Simulation summary

## HfV2 [P63/mmc], (11-22) surface
r2SCAN meta-GGA results
work function Φ: 3.79 eV

## B₃IrW₃ [Cmcm, orthorhombic], (114) face
r2SCAN meta-GGA results
work function Φ: 4.95 eV